DFT results

Formula; System; Functional; Remark; Result
polar orthorhombic HfO2 with Ti substituting for 12.5% of the cations; single-domain (111) epitaxial film at +2% in-plane biaxial strain, single Hf28Ti4O64 SQS, 1 ∥ long axis, 3 ∥ polarization defined relative to the fluorite phase; r²SCAN; not checked against measurements; "piezoelectric coefficient e33 -4.04 C m⁻²; piezoelectric coefficient e31 -6.65 C m⁻²; piezoelectric coefficient e32 -3.79 C m⁻²; piezoelectric coefficient e15 -0.80 C m⁻²; piezoelectric coefficient e24 0.44 C m⁻²"
Ba-substituted polar orthorhombic HfO2 with Ba on 9.38% of cation sites and 4.69% of the O sites vacant to compensate it; cell and ions relaxed to zero stress, single Hf29Ba3O61 SQS cell, single-domain state, 1 along the long axis, 3 along P measured from the fluorite phase; r²SCAN; "not checked against measurements; a more distorted form of the stress-free polar phase is lower"; "piezoelectric coefficient e33 -1.72 C m⁻²; piezoelectric coefficient e31 -2.07 C m⁻²; piezoelectric coefficient e32 -1.88 C m⁻²; piezoelectric coefficient e15 -0.34 C m⁻²; piezoelectric coefficient e24 0.30 C m⁻²"
B-substituted wurtzite GaN (8.33% cation-site substitution); (0001) film, -2% epitaxial strain, one Ga44B4N48 SQS supercell, single-domain state; LDA; not checked against measurements; "piezoelectric coefficient e33 0.42 C m⁻²; piezoelectric coefficient e31 -0.64 C m⁻²; piezoelectric coefficient e15 -0.41 C m⁻²; substrate-clamped piezoelectric coefficient (e31,f) -0.74 C m⁻²"
Zn/Si co-substituted wurtzite AlN with cation-site fractions of 8.33% Zn and 8.33% Si; (0001) film, 0% epitaxial strain, one Al40Zn4Si4N48 SQS supercell, single-domain state; GGA-PBEsol; not checked against measurements; "piezoelectric coefficient e33 1.48 C m⁻²; piezoelectric coefficient e31 -0.61 C m⁻²; piezoelectric coefficient e15 -0.34 C m⁻²; substrate-clamped piezoelectric coefficient (e31,f) -1.06 C m⁻²"
polar orthorhombic (Pca21) ZrO2 with N on 1.56% of the anion sites and F on 1.56% of the anion sites; σ = 0, Zr32O62NF simulation cell, monodomain, direction 1 = longest axis, direction 3 = +P defined from the fluorite structure; HSE; not checked against measurements; "piezoelectric coefficient e33 -1.27 C m⁻²; piezoelectric coefficient e31 -1.94 C m⁻²; piezoelectric coefficient e32 -1.73 C m⁻²; piezoelectric coefficient e15 -0.33 C m⁻²; piezoelectric coefficient e24 0.61 C m⁻²"
Y-substituted wurtzite Al0.75Sc0.25N (8.33% cation-site substitution); (0001) film, -1% epitaxial strain, one Al32Sc12Y4N48 SQS supercell, single-domain state; GGA-PBEsol; not checked against measurements; "piezoelectric coefficient e33 2.24 C m⁻²; piezoelectric coefficient e31 -0.77 C m⁻²; piezoelectric coefficient e15 -0.38 C m⁻²; substrate-clamped piezoelectric coefficient (e31,f) -2.08 C m⁻²"
Be/Si co-substituted wurtzite GaN with cation-site fractions of 8.33% Be and 8.33% Si; zero external stress, random alloy modelled by one Ga40Be4Si4N48 SQS, no domain walls; r²SCAN; not checked against measurements; "piezoelectric coefficient e33 0.57 C m⁻²; piezoelectric coefficient e31 -0.37 C m⁻²; piezoelectric coefficient e15 -0.23 C m⁻²; substrate-clamped piezoelectric coefficient (e31,f) -0.51 C m⁻²"
Zn/Hf co-substituted wurtzite AlN with cation-site fractions of 16.7% Zn and 16.7% Hf; (0001) film, 0% epitaxial strain, one Al32Zn8Hf8N48 SQS supercell, single-domain state; GGA-PBEsol; not checked against measurements; "piezoelectric coefficient e33 2.22 C m⁻²; piezoelectric coefficient e31 -0.68 C m⁻²; piezoelectric coefficient e15 -0.32 C m⁻²; substrate-clamped piezoelectric coefficient (e31,f) -1.79 C m⁻²"
Gd-substituted wurtzite GaN (33.3% cation-site substitution); zero external stress, random alloy modelled by one Ga32Gd16N48 SQS, no domain walls; r2SCAN+rVV10; not checked against measurements; "piezoelectric coefficient e33 1.59 C m⁻²; piezoelectric coefficient e31 -0.68 C m⁻²; piezoelectric coefficient e15 -0.39 C m⁻²; substrate-clamped piezoelectric coefficient (e31,f) -1.51 C m⁻²"
In-substituted wurtzite AlN (16.7% cation-site substitution); (0001) film, +2% epitaxial strain, one Al40In8N48 SQS supercell, single-domain state; LDA; not checked against measurements; "piezoelectric coefficient e33 1.84 C m⁻²; piezoelectric coefficient e31 -0.53 C m⁻²; piezoelectric coefficient e15 -0.27 C m⁻²; substrate-clamped piezoelectric coefficient (e31,f) -1.18 C m⁻²"
La,Nb-codoped polar orthorhombic HfO2 (Pca2₁) with 12.5% La and 12.5% Nb on the cation sites; cell and ions relaxed to zero stress, single Hf24La4Nb4O64 SQS cell, single-domain state, 1 along the long axis, 3 along P measured from the fluorite phase; r2SCAN+rVV10; not checked against measurements; "piezoelectric coefficient e33 -3.06 C m⁻²; piezoelectric coefficient e31 -3.09 C m⁻²; piezoelectric coefficient e32 -1.78 C m⁻²; piezoelectric coefficient e15 -0.39 C m⁻²; piezoelectric coefficient e24 0.80 C m⁻²"
wurtzite GaN with Nd on 16.7% of the cation sites; stress-free, one quasi-random Ga40Nd8N48 cell, single domain; GGA-PBEsol; not checked against measurements; "piezoelectric coefficient e33 1.07 C m⁻²; piezoelectric coefficient e31 -0.55 C m⁻²; piezoelectric coefficient e15 -0.38 C m⁻²; substrate-clamped piezoelectric coefficient (e31,f) -0.96 C m⁻²"